AuSnTi2 (P4/mmm), 197Au Mössbauer resonance by DFT (r2SCAN) → quadrupole splitting (Au) -3.04 mm/s, field gradient Vzz (Au) -28.7 ×10²¹ V/m², field gradient's asymmetry (Au) 0.00
IrSbSr (Pnma), 193Ir Mössbauer resonance by DFT (r2SCAN) → quadrupole splitting (Ir) 2.60 mm/s, field gradient Vzz (Ir) 16.8 ×10²¹ V/m², field gradient's asymmetry (Ir) 0.19
AuMg6Zn5 (P2/m), 197Au Mössbauer resonance by DFT (r2SCAN) → quadrupole splitting (Au) 0.07 mm/s
AuCa2Sn3 (Fmmm), 197Au Mössbauer resonance by DFT (r2SCAN) → quadrupole splitting (Au) 2.25 mm/s, field gradient Vzz (Au) 21.2 ×10²¹ V/m², field gradient's asymmetry (Au) 0.06
BiIrMg2 (P4/mmm), 193Ir Mössbauer resonance by DFT (r2SCAN) → quadrupole splitting (Ir) 3.13 mm/s, field gradient Vzz (Ir) 20.3 ×10²¹ V/m², field gradient's asymmetry (Ir) 0.00
TiCoRhIr (Pmmm), 193Ir Mössbauer spectrum by DFT (r2SCAN) → quadrupole splitting (Ir) 1.67 mm/s, field gradient Vzz (Ir) 9.92 ×10²¹ V/m², field gradient's asymmetry (Ir) 0.76
Sc2ZrIr (Pnma), 193Ir Mössbauer spectrum by DFT (r2SCAN) → quadrupole splitting (Ir) 5.33 mm/s, field gradient Vzz (Ir) 33.2 ×10²¹ V/m², field gradient's asymmetry (Ir) 0.51
Al2AuPd6 (C2/m), 197Au Mössbauer resonance by DFT (r2SCAN) → quadrupole splitting (Au) 1.31 mm/s, field gradient Vzz (Au) 10.8 ×10²¹ V/m², field gradient's asymmetry (Au) 0.96
AuGa5Te8 (P-42m), 197Au Mössbauer resonance by r2SCAN+rVV10 → quadrupole splitting (Au) -0.24 mm/s, field gradient Vzz (Au) -2.28 ×10²¹ V/m², field gradient's asymmetry (Au) 0.00
NaAg2AuCl8 (P2/m), 197Au Mössbauer spectrum by r2SCAN+rVV10 → quadrupole splitting (Au) -0.95 mm/s, field gradient Vzz (Au) -8.81 ×10²¹ V/m², field gradient's asymmetry (Au) 0.28
Ni2AuZn8 (C2/m), 197Au Mössbauer spectrum by DFT (r2SCAN) → quadrupole splitting (Au) -1.08 mm/s, field gradient Vzz (Au) -10.2 ×10²¹ V/m², field gradient's asymmetry (Au) 0.05
Ag2AuSn (I-4m2), 197Au Mössbauer spectrum by DFT (r2SCAN) → quadrupole splitting (Au) 0.25 mm/s, field gradient Vzz (Au) 2.38 ×10²¹ V/m², field gradient's asymmetry (Au) 0.00
Au3Ir3La8N (R-3m), 197Au Mössbauer resonance by DFT (r2SCAN) → quadrupole splitting (Au) -0.87 mm/s, field gradient Vzz (Au) -7.27 ×10²¹ V/m², field gradient's asymmetry (Au) 0.91
AuHo2 (Pnma), 197Au Mössbauer resonance by DFT (r2SCAN) → quadrupole splitting (Au) -2.03 mm/s, field gradient Vzz (Au) -17.3 ×10²¹ V/m², field gradient's asymmetry (Au) 0.82
AuPtZn2 (Cmmm), 197Au Mössbauer resonance by DFT (r2SCAN) → quadrupole splitting (Au) -1.93 mm/s, field gradient Vzz (Au) -17.4 ×10²¹ V/m², field gradient's asymmetry (Au) 0.52
Rb4AuH3 (Pmmm), 197Au Mössbauer spectrum by r2SCAN+rVV10 → quadrupole splitting (Au) -0.34 mm/s, field gradient Vzz (Au) -3.07 ×10²¹ V/m², field gradient's asymmetry (Au) 0.50